DFT results

Within harmonic transition-state theory on rev-vdW-DF2, the reaction Ru(dmbd)(CO)3* → Ru(dmbd)(CO)2* + CO* on Ru(0001) precovered with 3.8 CO per nm² (1.59 nm² cell, dmbd: 2,3-dimethylbutadiene) (remark: this method missed its lab check on clean surfaces' barriers; a ligand is bound by another atom than usual; an adsorbed state may be short-lived; may be too fast, as any rise to the separated fragments isn't counted) is found to have a log10 of the forward rate constant in s⁻¹ (200 °C) of 8.5, a log10 of the forward rate constant in s⁻¹ (300 °C) of 9.3 and a log10 of the forward rate constant in s⁻¹ (400 °C) of 9.8.
the reaction CH3CH2CH2CH* → CH3CH2CH2C* + H* on Si-terminated hexagonal MoSi2(10-11) was studied in harmonic transition-state theory on RPBE//rev-vdW-DF2, where its log10 of the forward rate constant in s⁻¹ (200 °C) equals 2.9, its log10 of the forward rate constant in s⁻¹ (300 °C) equals 4.6, its log10 of the forward rate constant in s⁻¹ (400 °C) equals 5.9 and its log10 of the backward rate constant in s⁻¹ (300 °C, per site at unit coverages) equals 8.1.
the reaction Ir(EtCp)(cod)* → Ir(cyclo[CCH2CH2CHCHCH2CH2CH])(EtCp)* + H* on Ir(211) precovered with 7.7 NH per nm² (1.82 nm² cell, cod: 1,5-cyclooctadiene) was studied in harmonic transition-state theory on RPBE//rev-vdW-DF2 (remark: an adsorbed state may be short-lived; may be too fast, as any rise to the separated fragments isn't counted; the reactant is unbound in this method, so this means little), where its log10 of the forward rate constant in s⁻¹ (200 °C) equals -0.9, its log10 of the forward rate constant in s⁻¹ (300 °C) equals 1.5 and its log10 of the forward rate constant in s⁻¹ (400 °C) equals 3.2.
Within harmonic transition-state theory on r²SCAN+rVV10//rev-vdW-DF2, the CH2CHCH2* → CH2CHCH* + H* step on the (101) face of Al/Cu-terminated θ-CuAl2 (remark: the same calculation in rev-vdW-DF2 missed its lab check on barriers; the surface itself rearranges) is found to have a log10 of the forward rate constant in s⁻¹ (200 °C) of 2.1, a log10 of the forward rate constant in s⁻¹ (300 °C) of 4.0 and a log10 of the forward rate constant in s⁻¹ (400 °C) of 5.3.
Within harmonic transition-state theory on r²SCAN+rVV10//rev-vdW-DF2, CHCCHC(ads) → 2 CHC(ads) on Rh(100) (remark: the same calculation in rev-vdW-DF2 missed its lab check on barriers) is found to have a log10 of the forward rate constant in s⁻¹ (200 °C) of 4.3, a log10 of the forward rate constant in s⁻¹ (300 °C) of 5.9, a log10 of the forward rate constant in s⁻¹ (400 °C) of 7.1 and a log10 of the backward rate constant in s⁻¹ (300 °C, per site at unit coverages) of 1.6.
Within harmonic transition-state theory on r²SCAN+rVV10//rev-vdW-DF2, the reaction MoCp(CO)2(NO)* + O* → Mo(cyclo[CCHCHCHCH])(CO)2(NO)* + OH* on Mo(321) precovered with 10.8 O per nm² (1.67 nm² cell) (remark: the same calculation in rev-vdW-DF2 missed its lab check on clean surfaces' barriers; may be too fast, as any rise to the separated fragments isn't counted) is found to have a log10 of the forward rate constant in s⁻¹ (200 °C, per site at unit coverages) of -16.9, a log10 of the forward rate constant in s⁻¹ (300 °C, per site at unit coverages) of -11.7 and a log10 of the forward rate constant in s⁻¹ (400 °C, per site at unit coverages) of -8.0.